Calculated properties

NbCoAl [Cmcm] was studied in r²SCAN, where its calculated density equals 6.99 g cm⁻³, its ΔE vs. competing phases equals 77 meV per atom, its energy of cohesion equals 5.29 eV/atom and its DOS(EF) equals 0.71 per eV per atom.

UNpReB6 [Pbam] was studied in r²SCAN, where its calculated density equals 12.46 g cm⁻³, its ΔE vs. competing phases equals 15 meV per atom, its energy of cohesion equals 6.66 eV/atom and its DOS(EF) equals 0.33 per eV per atom.

Within r2SCAN+U, ZnCoW2O8 [P2] is found to have a calculated density of 7.74 g cm⁻³ and a ΔE vs. competing phases of 59 meV per atom.

LiAg3Ti2O6 [C2/m] was studied in r²SCAN, where its calculated density equals 5.94 g cm⁻³, its ΔE vs. competing phases equals -46 meV per atom and its energy of cohesion equals 5.12 eV/atom.

LiLuO2 [R-3m] was studied in r²SCAN, where its calculated density equals 7.72 g cm⁻³ and its energy of cohesion equals 6.00 eV/atom.

Within r²SCAN, VCoNi2 [I4/mmm] is found to have a calculated density of 8.59 g cm⁻³, a ΔE vs. competing phases of 32 meV per atom and an energy of cohesion of 4.82 eV/atom.

AgCrO2(SO4) [P21/m] was studied in r2SCAN+U, where its calculated density equals 3.96 g cm⁻³ and its ΔE vs. competing phases equals 89 meV per atom.

YAB (YAl3(BO3)4) [R32] was studied in r²SCAN, where its calculated density equals 3.74 g cm⁻³, its ΔE vs. competing phases equals -19 meV per atom and its energy of cohesion equals 6.77 eV/atom. In the lab, YAl3(BO3)4 (R32) shows a density of 3.72 g/cm³ (huntite type, single crystal).

Within r2SCAN+D3, NaOH [R3m] is found to have a calculated density of 2.32 g cm⁻³ and a ΔE vs. competing phases of 47 meV per atom. Measurements on NaOH (Cmcm) find a density of 2.03 g/cm³.

Within GGA-PBE, Sr2Mg2Pd6Pt3Al6 [R-3m] is found to have a calculated density of 7.96 g cm⁻³, a ΔE vs. competing phases of 51 meV per atom, an energy of cohesion of 4.29 eV/atom and a DOS(EF) of 0.44 per eV per atom.

Within GGA-PBE, TaMn [Pm-3m] is found to have a calculated density of 13.67 g cm⁻³, a ΔE vs. competing phases of -80 meV per atom, an energy of cohesion of 6.27 eV/atom and a DOS(EF) of 0.25 per eV per atom.

GdZn2 [Imma] was studied in GGA-PBE, where its calculated density equals 7.73 g cm⁻³, its energy of cohesion equals 2.36 eV/atom and its DOS(EF) equals 0.91 per eV per atom.